Crystal  Symmetry  Case  Functional  Remark  Mean transverse normal strain [%]
tetragonal BaTiO₃  P4mm  -0.5% uniaxial strain parallel to [001]  DFT (PBE)  -  0.107
Ti3Ta5C4  P3m1  -0.5% uniaxial strain along [0001]  DFT (PBEsol)  -  0.109
Ag2Sn3  P-3m1  -1% uniaxial strain along [11-20]  DFT (PBE)  -  0.397
InGaAlAs3  P3m1  +0.75% uniaxial strain along [11-20]  DFT (PBE)  -  -0.169
WMoN₂  P6₃/mmc  +1.5% uniaxial strain parallel to [0001]  DFT (PBEsol)  -  -0.380
PtCu₄Al₂  R3m  -0.8% uniaxial strain parallel to [0001]  DFT (PBEsol)  -  0.239
MgCdSnGeO₆  R3  +2% uniaxial strain parallel to [11̄00]  DFT (PBEsol)  -  -0.600
Hf₃CN₂  P3̄m1  -1% uniaxial strain parallel to [0001]  DFT-LDA  -  0.277
Pt4CuAl10  I4/mmm  +1.2% uniaxial strain along [110]  DFT (PBE)  -  -0.444
FeCoO₂  P3m1  -0.75% uniaxial strain parallel to [0001]  DFT (PBEsol)  doubtful  0.254
Ge₂Ti₂Te₅  P3̄m1  +1% uniaxial strain parallel to [112̄0]  rev-vdW-DF2  -  -0.293
Ta₆CN₂  P312  -1.2% uniaxial strain parallel to [0001]  DFT-LDA  -  0.354
Mo2N  I41/amd  +1% uniaxial strain along [001]  DFT-LDA  -  -0.269
Pb₂SeTe  P4mm  -1% uniaxial strain parallel to [001]  r2SCAN meta-GGA  -  0.089
CuIn₄  I4/mmm  +2% uniaxial strain parallel to [001]  DFT (PBE)  -  -0.709
α-Si₃N₄  -  +1.2% uniaxial strain parallel to [0001]  DFT (PBE)  -  -0.266
PtSSe  P3m1  -2% uniaxial strain parallel to [11̄00]  PBE+D3(BJ)  -  0.882
Zr₅Al₂C₃  R3̄m  -2.4% uniaxial strain parallel to [0001]  DFT (PBEsol)  -  0.498
Li8PbO6  R-3  +1.6% uniaxial strain along [0001]  DFT (PBEsol)  -  -0.348
Ag₃In₄  I4/mmm  -1.5% uniaxial strain parallel to [001]  r2SCAN meta-GGA  -  0.679
HfV4C3  P63/mmc  +2% uniaxial strain along [0001]  r2SCAN meta-GGA  -  -0.387
Zn4SeTe3  R3m  -0.75% uniaxial strain along [0001]  DFT (PBE)  -  0.173
LiAgCl₂  R3̄m  -0.8% uniaxial strain parallel to [11̄00]  DFT (PBEsol)  -  0.284
Li₄TaBiNb₂O₁₂  R3  +3% uniaxial strain parallel to [0001]  DFT (PBEsol)  -  -0.811